DFT results

Ru (P63/mmc), As on Ru's site at the I1 stacking fault on (0001) | r²SCAN (remark: this method missed its lab check; the reference site may not be converged) | Δγ per 1% of sites (dilute random solution estimate) -20.2 mJ/m²
Cu (Fm-3m, no. 225), substitutional Fe on the Cu site at the (111) intrinsic stacking fault | r²SCAN (remark: this method missed its lab check; an electronic state is unsure) | Δγ per 1% of sites (dilute random solution estimate) 1.6 mJ/m²
Rh (Fm-3m), Re on Rh's site at the coherent twin boundary on (111) | r²SCAN (remark: this method missed its lab check) | Δγ per 1% of sites (dilute random solution estimate) -6.8 mJ/m²
Au (Fm-3m, no. 225), substitutional Co on the Au site at the (111) intrinsic stacking fault | r²SCAN (remark: this method missed its lab check) | Δγ per 1% of sites (dilute random solution estimate) 2.3 mJ/m²
Ir (Fm-3m), Ga on Ir's site at the coherent twin boundary on (111) | r²SCAN (remark: this method missed its lab check) | Δγ per 1% of sites (dilute random solution estimate) -6.9 mJ/m²
Ag (Fm-3m, no. 225), substitutional Sc on the Ag site at the (111) intrinsic stacking fault | r2SCAN (VASP) (remark: this method missed its lab check) | Δγ per 1% of sites (dilute random solution estimate) 0.8 mJ/m²
Al (Fm-3m, no. 225), substitutional Ta solute on the Al site at a coherent (111) twin boundary | r2SCAN (VASP) (remark: this method missed its lab check; the reference site may not be converged; no larger than its uncertainty) | Δγ per 1% of sites (dilute random solution estimate) 6.9 mJ/m²
Ti (P63/mmc, no. 194), P_Ti at the (0001) I2 stacking fault | r²SCAN (remark: this method missed its lab check) | Δγ per 1% of sites (dilute random solution estimate) -28.1 mJ/m²